GFN1-xTB (tight binding) run on 4H-silicon carbide, +4.5% biaxial strain in the (0001) plane finished: calculated minimum direct band gap = 3.120 eV [observed: unstrained SiC (cubic, F-43m): smallest direct gap 6.0 eV (300 K)]
DFT-LDA run on Ga3InSe3Te in P3m1 finished: calculated minimum direct band gap = 0.197 eV
HSE run on CF3RbSe in P21/c finished: calculated minimum direct band gap = 4.861 eV
HSE06@PBE run on BaO6SnZr2 in Pmm2 finished: calculated minimum direct band gap = 4.195 eV
GW (G0W0 from PBE) run on ordered Hf0.5Zr0.5O2 in Cmmm, +1.5% biaxial strain in the (001) plane finished: calculated minimum direct band gap = 5.032 eV
HSE06@PBE run on Bi2O4RbTl in C2, +2% uniaxial strain along [100], other dimensions held finished: calculated minimum direct band gap = 3.247 eV
DFT-LDA run on berlinite (AlPO4) in P3121, +3% uniaxial strain along [11-20], other dimensions held finished: calculated minimum direct band gap = 5.781 eV
PBE0 run on ordered Sn0.5Ge0.5Te in R-3m, +1.2% biaxial strain in the (0001) plane finished: calculated minimum direct band gap = 1.071 eV
DFT-LDA run on HfN2OZr in Cm finished: calculated minimum direct band gap = 1.959 eV
RPBE run on Pb3SSe5Zn3 in P3m1 finished: calculated minimum direct band gap = 1.045 eV
B3LYP run on ordered ZnS0.75Se0.25 in P3m1 finished: calculated minimum direct band gap = 2.853 eV
GGA-PBE run on KO6ScSn2 in P4/mmm (remark: doubtful) finished: calculated minimum direct band gap = 2.104 eV